DFT results

Within LAK on r²SCAN geometries, an In atom (bonded to 6 O at 2.07 to 2.42 Å) in amorphous InGaZnO4 (cooled at 270 K/ps) (defect-free, quenched sample 7) (remark: such values missed their lab check, which had only other elements; a learned potential made the glass) is found to have a quadrupole coupling C_Q of ¹¹⁵In of -259 MHz.

An In atom (bonded to 5 O; to 6 O without the defect; 2.59 Å from the defect) at an O vacancy holding one H (charge -1; as H on metal; the missing O was bonded to 3 In and 1 Ga; nearest metals Ga at 1.3 Å, In at 1.7 Å, In at 2.6 Å, In at 2.6 Å and In at 3.7 Å) in a-In-Ga-O (cation ratio In:Ga = 3:1) was studied in HSE06 on r²SCAN geometries (remark: such values missed their lab check, which had only other elements; a learned potential made the glass; metals trap two of the electrons, and in HSE06 such forms are almost never as stable as charge +1), where its quadrupole coupling C_Q of ¹¹⁵In equals -158 MHz.

An In atom (bonded to 5 O at 2.06 to 2.38 Å) in a-In–Ga–Zn–O with cation ratio In:Ga:Zn = 4:2:3 (defect-free, quenched sample 4) was studied in r²SCAN (remark: such values missed their lab check, which had only other elements; a learned potential made the glass), where its quadrupole coupling C_Q of ¹¹⁵In equals 100 MHz and its field-gradient asymmetry η equals 0.58.

Within LAK on r²SCAN geometries, an In atom (bonded to 6 O at 2.09 to 2.25 Å) in a-In-Zn-O (cation ratio In:Zn = 1:5) (defect-free, quenched sample 1) (remark: such values missed their lab check, which had only other elements; a learned potential made the glass) is found to have a quadrupole coupling C_Q of ¹¹⁵In of -84 MHz.

An In atom (bonded to 5 O at 2.04 to 2.24 Å) in a-In–Ga–Zn–O with cation ratio In:Ga:Zn = 3:1:2 (defect-free, quenched sample 4) was studied in r²SCAN with semicore states (remark: such values missed their lab check, which had only other elements; a learned potential made the glass), where its quadrupole coupling C_Q of ¹¹⁵In equals 362 MHz.

Within LAK on r²SCAN geometries, an In atom (bonded to 5 O; 3.04 Å from the defect) at interstitial H (charge +1; as a hydroxyl; nearest metals Ga at 2.5 Å, Zn at 2.6 Å, In at 2.8 Å, In at 2.8 Å and In at 3.0 Å) in a-In–Ga–Zn–O with cation ratio In:Ga:Zn = 2:2:1 (remark: such values missed their lab check, which had only other elements; a learned potential made the glass; the sign means little, as η is near 1) is found to have a quadrupole coupling C_Q of ¹¹⁵In of -110 MHz.

Within LAK on r²SCAN geometries, an In atom (bonded to 5 O at 2.04 to 2.26 Å) in a-In–Ga–Zn–O with cation ratio In:Ga:Zn = 4:1:1 (defect-free, quenched sample 1) (remark: such values missed their lab check, which had only other elements; a learned potential made the glass) is found to have a quadrupole coupling C_Q of ¹¹⁵In of 224 MHz.

Within LAK on r²SCAN geometries, an In atom (bonded to 5 O at 2.03 to 2.41 Å) in amorphous In-Ga oxide (In:Ga = 1:1) (defect-free, quenched sample 3) (remark: such values missed their lab check, which had only other elements; a learned potential made the glass) is found to have a quadrupole coupling C_Q of ¹¹⁵In of -308 MHz.

Within LAK on r²SCAN geometries, an In atom (bonded to 5 O at 2.08 to 2.33 Å) in a-In–Ga–Zn–O with cation ratio In:Ga:Zn = 5:1:6 (defect-free, quenched sample 3) (remark: such values missed their lab check, which had only other elements; a learned potential made the glass) is found to have a quadrupole coupling C_Q of ¹¹⁵In of -210 MHz.

Within r²SCAN, an In atom (neighbours O at 2.14, 2.17, 2.22, 2.26 and 2.31 Å; H at 1.97 Å; nearest metal Zn at 3.02 Å; 1.97 Å from the defect) at an O vacancy holding one H (charge +1; as H on metal; the missing O was bonded to 2 In, 1 Ga and 1 Zn; nearest metals In at 2.1 Å, Zn at 2.2 Å, In at 2.2 Å, Ga at 2.5 Å and Zn at 3.0 Å) in amorphous In-Ga-Zn oxide (In:Ga:Zn = 2:1:1) (remark: such values missed their lab check, which had only other elements; a learned potential made the glass) is found to have a quadrupole coupling C_Q of ¹¹⁵In of 148 MHz and a field-gradient asymmetry η of 0.88.

An In atom (bonded to 5 O; 3.52 Å from the defect) at an O vacancy holding one H (charge -1; as H on metal; the missing O was bonded to 4 In; nearest metals In at 2.0 Å, In at 2.1 Å, In at 2.2 Å, In at 2.8 Å and Ga at 3.3 Å) in amorphous In-Ga oxide (In:Ga = 1:2) was studied in r²SCAN (remark: such values missed their lab check, which had only other elements; a learned potential made the glass; metals trap two of the electrons, and in HSE06 such forms are almost never as stable as charge +1), where its quadrupole coupling C_Q of ¹¹⁵In equals 73 MHz and its field-gradient asymmetry η equals 0.78.

Within r²SCAN, an In atom (bonded to 4 O; to 5 O without the defect; 2.66 Å from the defect) at an O vacancy holding one H (charge -1; as H on metal; the missing O was bonded to 2 In and 1 Ga; nearest metals Ga at 2.0 Å, In at 2.7 Å, In at 3.0 Å, In at 3.1 Å and In at 3.4 Å) in amorphous In-Ga-Zn oxide (In:Ga:Zn = 10:1:1) (remark: such values missed their lab check, which had only other elements; a learned potential made the glass; it may ionize in a larger cell; metals trap two of the electrons, and in HSE06 such forms are almost never as stable as charge +1; includes a lasting rearrangement of the glass; the sign means little, as η is near 1) is found to have a quadrupole coupling C_Q of ¹¹⁵In of -206 MHz and a field-gradient asymmetry η of 0.94.